We ran HSEsol on the (010) surface of Sc3AlN4 in C2/m (6.2 Å film) and found that its electron affinity is 2.0 eV.
When a wurtzite beryllium selenide(11-20) slab (7.3 Å thick) is calculated with DFT-PBE, the electron affinity is 3.0 eV.
When the (001) facet of SnF₂ (tin difluoride) in P4₁2₁2 (10.7 Å thick) is calculated with DFT-PBE, the electron affinity is 2.3 eV.
When a MgZnPI(11-20) slab in P3m1 (8.5 Å thick) is calculated with DFT-PBEsol, the electron affinity is 4.0 eV.
When a rock salt rubidium fluoride(001) slab in Fm-3m (5.7 Å thick) is calculated with DFT-PBE, the electron affinity is 0.9 eV.
We ran optB88-vdW on the (010) surface of Zn3S2Se in Imm2 (17.3 Å film) and found that its electron affinity is 4.1 eV.
We ran DFT-r2SCAN on the (010) surface of InGa2Sb3 in Cm (6.7 Å film) and found that its electron affinity is 4.6 eV.
We ran DFT-PBEsol on a B₂NP(11-20) slab in R3m (5.8 Å thick) and found that its electron affinity is 4.2 eV.
When a 2D form of Mg₄I₃Br₅ is calculated with DFT (LDA), the electron affinity is 2.7 eV.
When a 2D form of Al₃In₂GaSe₆ is calculated with DFT-r2SCAN (remark: doubtful), the electron affinity is 3.6 eV.
When a sheet of In3Ga3Se4Te2 in Cm (1 layer) is calculated with PBE+D3(BJ), the electron affinity is 4.0 eV.
When the (11-20) facet of KLuS₂ (potassium lutetium sulfide) in R-3m (6.0 Å thick) is calculated with DFT-PBEsol, the electron affinity is 2.3 eV.
When S substituting for Te (site 2 of 6) in a sheet of Bi2InSbTe6 (1 in 12) is calculated with DFT-PBE (remark: doubtful), the electron affinity is 4.7 eV.
We ran RPBE+D3(BJ) on a 2D form of 1T-stannic sulfide (1L) and found that its electron affinity is 5.4 eV. In experiments on SnS2 (P-3m1), the electron affinity is 4.16 eV (single crystal, 300 K, slight surface contamination, possible band bending, XPS and IPES).
When the (10-10) surface of PbCdS2 in R-3m (3.5 Å film) is calculated with PBE0@PBE, the electron affinity is 3.1 eV.
When a Mg₂CdZnO₄(110) slab in P4mm (11.1 Å thick) is calculated with HSE06@PBE, the electron affinity is 3.6 eV.
When a 2H-gallium monoarsenide(11-20) slab (4.0 Å thick) is calculated with WC, the electron affinity is 3.7 eV. As measured, GaAs (F-43m) has an electron affinity of 4.07 eV (p-type).
When a 2D form of Sn₃ZnO₄ in Pmm2 (2L) is calculated with r²SCAN+D3(BJ) (remark: doubtful), the electron affinity is 3.6 eV.
When the (100) surface of Ga3Al2As5 in Imm2 (6.1 Å film) is calculated with DFT (LDA), the electron affinity is 4.9 eV.
When a 2D form of Pb₈Se₅S₃ is calculated with DFT (LDA) (remark: doubtful), the electron affinity is 4.3 eV.
We ran DFT-PBEsol on a KLaC₂O₆(100) slab in Pmn2₁ (7.7 Å thick) and found that its electron affinity is 2.3 eV.
We ran DFT-PBE on a PbCdSSe(11-20) slab in R3m (6.3 Å thick) and found that its electron affinity is 3.7 eV.
We ran DFT-PBE on the (100) surface of SnSiO4 in P-421m (9.1 Å film) and found that its electron affinity is 5.5 eV.
When a PbSnS₂(010) slab in Amm2 (8.1 Å thick) is calculated with DFT-r2SCAN, the electron affinity is 4.0 eV.